DFT results

DFT (LDA) run on zinc-blende-type GaN alloyed with Sr and Zr at cation fractions of 8.33% and 8.33%, respectively, zero stress, one Ga40Sr4Zr4N48 special quasirandom structure (SQS) (remark: not checked against measurements) finished: lattice constant a = 4.571 Å
DFT-r2SCAN run on cubic V3Ga2N (P4_132, No. 213) (remark: a lower, magnetic state may exist) finished: lattice constant a = 6.557 Å; vs expt.: a = 6.62 Å (cubic)
r²SCAN+rVV10 run on La-doped rutile TiO2 with 2 La replacing Ti and 1 O vacancy per 8 formula units, 0% biaxially strained (001) film, most favorable arrangement found, P1 structure, a ≤ b in the ideal rutile setting (remark: not checked against measurements; the rutile cell is partly reconstructed) finished: lattice constant a = 5.003 Å, lattice constant b = 5.064 Å, lattice constant c = 3.116 Å, volume per formula unit = 38.43 Å³, largest deviation of a cell angle from 90° = 11.9 degrees
DFT-PBEsol run on Y-substituted AlN in the layered hexagonal phase, kept flat, with Y at 16.7% cation-site occupancy, zero stress, one Al40Y8N48 special quasirandom structure (SQS) (remark: not checked against measurements) finished: lattice constant a = 3.408 Å, lattice constant c = 4.357 Å
DFT-r2SCAN run on wurtzite Al0.75Sc0.25N with Mg on 6.25% of the cation sites and compensating vacancies on 2.08% of the N sites, stress-free, one quasi-random Al33Sc12Mg3N47 cell (remark: not checked against measurements) finished: lattice constant a = 3.250 Å, lattice constant c = 5.006 Å
DFT-r2SCAN run on tetragonal SrPd2As2 (I4/mmm, No. 139) finished: lattice constant a = 4.391 Å, lattice constant c = 10.313 Å; vs expt.: a = 4.383, c = 10.179 Å
DFT-r2SCAN run on polar Pca2₁ phase of ZrO2 doped with N on 3.12% of anion sites and compensated by vacancies on 1.56% of O sites, no external stress, supercell composition Zr32O61N2 (remark: not checked against measurements) finished: lattice constant a = 5.281 Å, lattice constant b = 5.075 Å, lattice constant c = 5.116 Å
DFT (LDA) run on polar orthorhombic (Pca21) ZrO2 with Y on 6.25% of the cation sites and compensating vacancies on 1.56% of the O sites, (001) film at +1% biaxial strain, one quasi-random Zr30Y2O63 cell (remark: not checked against measurements) finished: lattice constant a = 5.273 Å, lattice constant b = 5.082 Å, lattice constant c = 5.025 Å
r²SCAN+rVV10 run on a (001) superlattice of anatase TiO2 and SiO2, 3 and 1 cation planes in turn, stress-free, space group C2, the ideal anatase cell's axes a ≤ b (remark: not checked against measurements) finished: lattice constant a = 3.612 Å, lattice constant b = 3.612 Å, lattice constant c = 9.678 Å, volume per formula unit = 31.48 Å³, largest deviation of a cell angle from 90° = 3.0 degrees
DFT (LDA) run on Pca2₁ Hf0.5Zr0.5O2 with 3.12% Mg on cation sites, compensated by vacancies on 1.56% of O sites, film orientation (001), +3% biaxial strain, Zr16Hf15MgO63 simulation cell, one quasi-random structure (remark: not checked against measurements) finished: lattice constant a = 5.343 Å, lattice constant b = 5.145 Å, lattice constant c = 4.934 Å
DFT (LDA) run on In-substituted AlN in the layered hexagonal phase, kept flat, with In at 8.33% cation-site occupancy, lattice-matched in plane to wurtzite (0001), biaxially strained by +2%, one SQS supercell (Al44In4N48) (remark: not checked against measurements) finished: lattice constant a = 3.184 Å, lattice constant c = 4.370 Å
DFT-r2SCAN run on orthorhombic ZrRhP (Pnma, No. 62), c > a > b finished: lattice constant a = 6.517 Å, lattice constant b = 3.800 Å, lattice constant c = 7.407 Å
DFT (LDA) run on NaCl-type GaN with 25% Zn and 25% Zr substitution on the cation sublattice, zero stress, one Ga24Zn12Zr12N48 special quasirandom structure (SQS) (remark: not checked against measurements) finished: lattice constant a = 4.327 Å
DFT-HSE06 run on Pca2₁ HfO2 with 6.25% Pb on cation sites, compensated by vacancies on 3.12% of O sites, zero stress, one Hf30Pb2O62 special quasirandom structure (SQS) (remark: not checked against measurements) finished: lattice constant a = 5.279 Å, lattice constant b = 5.029 Å, lattice constant c = 5.100 Å
DFT-PBEsol run on zinc-blende Al0.75Sc0.25N doped with 12.5% Ca on the cation sublattice and compensated by 4.17% vacancies on the N sublattice, zero stress, one Al30Sc12Ca6N46 special quasirandom structure (SQS) (remark: not checked against measurements) finished: lattice constant a = 4.586 Å
r²SCAN+rVV10 run on rock-salt AlN doped with 12.5 at.% B (cation basis), zero stress, one Al42B6N48 special quasirandom structure (SQS) (remark: not checked against measurements) finished: lattice constant a = 4.045 Å